Computed values

According to DD-r2SCAN + one-dimensional multiphonon theory with HSE06 coupling, Pd on Zr's site in monoclinic ZrO2 (space group P21/c) (net spin 1 μB at charge -1 and 0 μB at charge -2, in a metastable form at charge -1) (remark: the carrier changes its orbital on the way; the host also self-traps holes; from an extrapolated curve; other routes probably dominate; such values missed their lab check badly, and real capture can be far faster) has a direct non-radiative multiphonon capture cross-section for holes at 300 K, defect initially in charge state -2 of 1.1e-18 cm².

According to HSE06 + one-dimensional multiphonon theory, a V_Ga-Cd_Ga pair in wurtzite gallium nitride (μ_tot(q = +2) = 2 μB, μ_tot(q = +1) = 1 μB) (remark: the same atoms are lower as another defect; the carrier changes its orbital on the way; such values missed their lab check badly, and real capture can be far faster) has a direct non-radiative multiphonon capture cross-section for holes at 300 K, defect initially in charge state +1 of 2.1e-18 cm², a direct non-radiative multiphonon capture cross-section for holes at 150 K, defect initially in charge state +1 of 5e-19 cm², a direct non-radiative multiphonon capture cross-section for holes at 450 K, defect initially in charge state +1 of 3.7e-18 cm², a nonradiative hole capture coefficient at 300 K, direct multiphonon emission, for a centre initially in charge state +1 of 2.1e-11 cm³/s and an Ea of the hole-capture cross-section σp(T) around 300 K (initial charge state q = +1) of 0.04 eV.

According to HSE06 + one-dimensional multiphonon theory, a vanadium-for-Ga substitution in β-gallium oxide (Ga site, CN = 6 (O), d_avg = 2.00 Å, M = 1 μB (q = +1), 2 μB (q = 0)) (remark: the host also self-traps holes; other routes probably dominate; such values missed their lab check badly, and real capture can be far faster) has a direct non-radiative multiphonon capture cross-section for holes at 300 K, defect initially in charge state 0 of 1.4e-22 cm², a direct non-radiative multiphonon capture cross-section for holes at 150 K, defect initially in charge state 0 of 6.9e-23 cm², a direct non-radiative multiphonon capture cross-section for holes at 450 K, defect initially in charge state 0 of 4.7e-22 cm², a nonradiative hole capture coefficient at 300 K, direct multiphonon emission, for a centre initially in charge state 0 of 8.5e-16 cm³/s and an Ea of the hole-capture cross-section σp(T) around 300 K (initial charge state q = 0) of 0.06 eV.

According to r2SCAN + one-dimensional multiphonon theory with HSE06 coupling, the point defect Wᵢ in monoclinic hafnium oxide (space group P2₁/c, monoclinic) (μ_tot(q = -1) = 1 μB, μ_tot(q = -2) = 0 μB) (remark: the carrier changes its orbital on the way; such values missed their lab check badly, and real capture can be far faster) has a direct multiphonon-emission cross section for conduction-band electron capture at 300 K, q = -1 of 3.3e-18 cm².

At the HSE06 + one-dimensional multiphonon theory level, a Sn_In-Li_Zn pair in monoclinic IGZO (space group P2/m, monoclinic) (ordered-cation cell, In site, coordination number 6 (O), d_avg = 2.19 Å, M = 1 μB (q = +1), M = 0 μB (q = 0), metastable at q = +1) (remark: the pair isn't bound at some charges; the carrier changes its orbital on the way; from an extrapolated curve; such values missed their lab check badly, and real capture can be far faster) shows a direct non-radiative multiphonon capture cross-section for holes at 300 K, defect initially in charge state 0 of 1.2e-16 cm², a direct non-radiative multiphonon capture cross-section for holes at 150 K, defect initially in charge state 0 of 1.4e-17 cm², a direct non-radiative multiphonon capture cross-section for holes at 450 K, defect initially in charge state 0 of 3.4e-16 cm², a nonradiative hole capture coefficient at 300 K, direct multiphonon emission, for a centre initially in charge state 0 of 9.9e-10 cm³/s and an Ea of the hole-capture cross-section σp(T) around 300 K (initial charge state q = 0) of 0.08 eV.

According to HSE06 + one-dimensional multiphonon theory, the point defect C_N in h-boron nitride (space group P6₃/mmc, hexagonal) (μ_tot(q = +1) = 0 μB, μ_tot(q = 0) = 1 μB) (remark: such values missed their lab check badly, and real capture can be far faster) has a direct non-radiative multiphonon capture cross-section for holes at 300 K, defect initially in charge state 0 of 1.6e-15 cm², a direct non-radiative multiphonon capture cross-section for holes at 150 K, defect initially in charge state 0 of 2.4e-15 cm², a direct non-radiative multiphonon capture cross-section for holes at 450 K, defect initially in charge state 0 of 1.2e-15 cm², a nonradiative hole capture coefficient at 300 K, direct multiphonon emission, for a centre initially in charge state 0 of 1.2e-08 cm³/s and an Ea of the hole-capture cross-section σp(T) around 300 K (initial charge state q = 0) of -0.02 eV.

At the HISS + one-dimensional multiphonon theory with HSE06 coupling level, a V_Zr-V_O pair in ordered Hf₀.₅Zr₀.₅O₂ (space group Pc, monoclinic) (2Hf+1Zr-coordinated O site (mean 2.11 Å), net spin polarization 0 μB in the +2 charge state and 1 μB in the +1 charge state, +2 state taken in its metastable configuration) (remark: a lower electronic state was found; one vibration describes it poorly; the host also self-traps holes; such values missed their lab check badly, and real capture can be far faster) shows a direct non-radiative multiphonon capture cross-section for holes at 300 K, defect initially in charge state +1 of 2.4e-23 cm².

According to HISS + one-dimensional multiphonon theory with HSE06 coupling, the point defect Cu_Mg in cubic magnesium oxide (space group Fm-3m, cubic) (μ_tot(q = 0) = 1 μB, μ_tot(q = -1) = 0 μB) (remark: such values missed their lab check badly, and real capture can be far faster) has a direct multiphonon-emission cross section for conduction-band electron capture at 300 K, q = 0 of 6e-20 cm².

According to HSE06 + one-dimensional multiphonon theory, P on Si's site next to interstitial O in α-quartz SiO2 (space group P3221) (net spin 1 μB at charge 0 and 0 μB at charge -1, in a metastable form at charge -1) (remark: depends on where the coupling is taken; such values missed their lab check badly, and real capture can be far faster) has a direct multiphonon-emission cross section for conduction-band electron capture at 300 K, q = 0 of 5.3e-22 cm², a direct multiphonon-emission cross section for conduction-band electron capture at 150 K, q = 0 of 7.3e-23 cm², a direct multiphonon-emission cross section for conduction-band electron capture at 450 K, q = 0 of 4.6e-21 cm², a nonradiative electron capture coefficient at 300 K, direct multiphonon emission, for a center initially in charge state 0 of 8.8e-15 cm³/s and an apparent activation energy for thermally activated electron capture, from σn(T) near 300 K, capture at charge 0 of 0.12 eV.

At the DD-r2SCAN + one-dimensional multiphonon theory with HSE06 coupling level, a N_Si-Au_Si pair in silicon-I (μ_tot(q = 0) = 2 μB, μ_tot(q = -1) = 1 μB) (remark: the spin is unsure; from an extrapolated curve; such values missed their lab check badly, and real capture can be far faster) shows a direct multiphonon-emission cross section for conduction-band electron capture at 300 K, q = 0 of 9.4e-19 cm².

According to HSE06 + one-dimensional multiphonon theory, Os on Ga's site in zinc-blende GaP (space group F-43m) (net spin 1 μB at charge 0 and 2 μB at charge -1) (remark: the spin is unsure; from an extrapolated curve; other routes probably dominate; such values missed their lab check badly, and real capture can be far faster) has a direct multiphonon-emission cross section for conduction-band electron capture at 300 K, q = 0 of 3.8e-21 cm², a direct multiphonon-emission cross section for conduction-band electron capture at 150 K, q = 0 of 5.2e-23 cm², a direct multiphonon-emission cross section for conduction-band electron capture at 450 K, q = 0 of 7.1e-20 cm², a nonradiative electron capture coefficient at 300 K, direct multiphonon emission, for a center initially in charge state 0 of 7.1e-14 cm³/s and an apparent activation energy for thermally activated electron capture, from σn(T) near 300 K, capture at charge 0 of 0.19 eV.

At the DD-r2SCAN + one-dimensional multiphonon theory with HSE06 coupling level, the point defect Ni_Ti in rutile titanium dioxide (μ_tot(q = 0) = 0 μB, μ_tot(q = -1) = 1 μB) (remark: the same atoms are lower as another defect; the spin is unsure; a lower electronic state was found; depends on the cell's size; from an extrapolated curve; such values missed their lab check badly, and real capture can be far faster) shows a direct multiphonon-emission cross section for conduction-band electron capture at 300 K, q = 0 of 5.4e-24 cm².

At the r2SCAN + one-dimensional multiphonon theory with HSE06 coupling level, the point defect Oᵢ in 2H-aluminum nitride (total magnetic moment 1 μB for q = -1 and 0 μB for q = -2, metastable configuration at q = -1) (remark: one charge is never the lowest (negative U); such values missed their lab check badly, and real capture can be far faster) shows a direct multiphonon-emission cross section for conduction-band electron capture at 300 K, q = -1 of 1.2e-21 cm².

At the HSE06 + one-dimensional multiphonon theory level, a P_C-Mg_Si pair in 4H-silicon carbide (space group P6₃mc, hexagonal) (on the quasi-cubic site of C and the quasi-cubic site of Si, net spin 3 μB at charge +2 and 2 μB at charge +1) (remark: the spin is unsure; such values missed their lab check badly, and real capture can be far faster) shows a direct non-radiative multiphonon capture cross-section for holes at 300 K, defect initially in charge state +1 of 2.1e-18 cm², a direct non-radiative multiphonon capture cross-section for holes at 150 K, defect initially in charge state +1 of 2.9e-19 cm², a direct non-radiative multiphonon capture cross-section for holes at 450 K, defect initially in charge state +1 of 5.6e-18 cm², a nonradiative hole capture coefficient at 300 K, direct multiphonon emission, for a centre initially in charge state +1 of 1.9e-11 cm³/s and an Ea of the hole-capture cross-section σp(T) around 300 K (initial charge state q = +1) of 0.07 eV.

According to r2SCAN + one-dimensional multiphonon theory with HSE06 coupling, Sb on Si's site next to a vacancy of Si in zinc-blende SiGe (space group F-43m) (an ordered alloy, net spin 0 μB at charge +1 and 1 μB at charge 0) (remark: the same atoms are lower as another defect; the spin is unsure; from an extrapolated curve; such values missed their lab check badly, and real capture can be far faster) has a direct non-radiative multiphonon capture cross-section for holes at 300 K, defect initially in charge state 0 of 2e-14 cm².

At the HISS + one-dimensional multiphonon theory with HSE06 coupling level, the point defect Se_O in wurtzite zinc oxide (space group P6₃mc, hexagonal) (μ_tot(q = +1) = 1 μB, μ_tot(q = 0) = 0 μB) (remark: from an extrapolated curve; such values missed their lab check badly, and real capture can be far faster) shows a direct non-radiative multiphonon capture cross-section for holes at 300 K, defect initially in charge state 0 of 6.6e-15 cm².

According to HISS + one-dimensional multiphonon theory with HSE06 coupling, the point defect Sb_Y in cubic yttrium oxide (space group Ia-3, cubic) (Y site with 6 O ligands, mean bond length 2.28 Å, net spin moment 0 μB when the charge is 0 and 1 μB when it is -1, metastable geometry at charge -1) (remark: one charge is never the lowest (negative U); the carrier changes its orbital on the way; from an extrapolated curve; other routes probably dominate; such values missed their lab check badly, and real capture can be far faster) has a direct multiphonon-emission cross section for conduction-band electron capture at 300 K, q = 0 of 6.5e-20 cm².

According to r2SCAN + one-dimensional multiphonon theory with HSE06 coupling, a V_In-Zn_In pair in bixbyite indium oxide (space group Ia-3, cubic) (6-fold O-coordinated In site (mean distance 2.18 Å) and 6-fold O-coordinated In site (mean distance 2.19 Å), total magnetic moment 4 μB for q = +2 and 3 μB for q = +1) (remark: the same atoms are lower as another defect; the spin is unsure; one charge would lose its carrier to a band; from an extrapolated curve; other routes probably dominate; such values missed their lab check badly, and real capture can be far faster) has a direct multiphonon-emission cross section for conduction-band electron capture at 300 K, q = +2 of 7.2e-24 cm².

At the DD-r2SCAN + one-dimensional multiphonon theory with HSE06 coupling level, interstitial Mo in zinc-blende GaAs (space group F-43m) (net spin 2 μB at charge +2 and 1 μB at charge +1) (remark: from an extrapolated curve; such values missed their lab check badly, and real capture can be far faster) shows a direct non-radiative multiphonon capture cross-section for holes at 300 K, defect initially in charge state +1 of 2.3e-16 cm².

According to HISS + one-dimensional multiphonon theory with HSE06 coupling, the point defect Na_Al in alpha-alumina (space group R-3c, rhombohedral) (μ_tot(q = -1) = 1 μB, μ_tot(q = -2) = 0 μB) (remark: the carrier changes its orbital on the way; from an extrapolated curve; near or past the s-wave limit, so it only shows fast capture; such values missed their lab check badly, and real capture can be far faster) has a direct non-radiative multiphonon capture cross-section for holes at 300 K, defect initially in charge state -2 of 3e-13 cm².

At the HSE06 + one-dimensional multiphonon theory level, the point defect C_O in A-lanthanum oxide (total magnetic moment 1 μB for q = +5 and 0 μB for q = +4, metastable configuration at q = +5) (remark: it has rearranged away from the named sites; one charge is never the lowest (negative U); an unsure charge correction; the host also self-traps holes; other routes probably dominate; the repulsion is overstated; such values missed their lab check badly, and real capture can be far faster) shows a direct non-radiative multiphonon capture cross-section for holes at 300 K, defect initially in charge state +4 of 4.8e-24 cm², a direct non-radiative multiphonon capture cross-section for holes at 450 K, defect initially in charge state +4 of 1.1e-22 cm², a nonradiative hole capture coefficient at 300 K, direct multiphonon emission, for a centre initially in charge state +4 of 3.7e-17 cm³/s and an Ea of the hole-capture cross-section σp(T) around 300 K (initial charge state q = +4) of 0.22 eV.

At the DD-r2SCAN + one-dimensional multiphonon theory with HSE06 coupling level, the point defect Au_Ti in tetragonal strontium titanate (μ_tot(q = 0) = 1 μB, μ_tot(q = -1) = 0 μB) (remark: one charge is never the lowest (negative U); depends on the cell's size; may include a distortion of the host itself; such values missed their lab check badly, and real capture can be far faster) shows a direct multiphonon-emission cross section for conduction-band electron capture at 300 K, q = 0 of 9.8e-16 cm².

At the HISS + one-dimensional multiphonon theory with HSE06 coupling level, Ni on Al's site in rhombohedral LaAlO3 (space group R-3c) (net spin 1 μB at charge 0 and 2 μB at charge -1) (remark: from an extrapolated curve; other routes probably dominate; such values missed their lab check badly, and real capture can be far faster) shows a direct non-radiative multiphonon capture cross-section for holes at 300 K, defect initially in charge state -1 of 1.4e-15 cm².

At the DD-r2SCAN + one-dimensional multiphonon theory with HSE06 coupling level, the point defect Mg_Sn in tetragonal rutile tin dioxide (μ_tot(q = +1) = 3 μB, μ_tot(q = 0) = 2 μB) (remark: the same atoms are lower as another defect; the spin is unsure; from an extrapolated curve; such values missed their lab check badly, and real capture can be far faster) shows a direct non-radiative multiphonon capture cross-section for holes at 300 K, defect initially in charge state 0 of 1.2e-14 cm².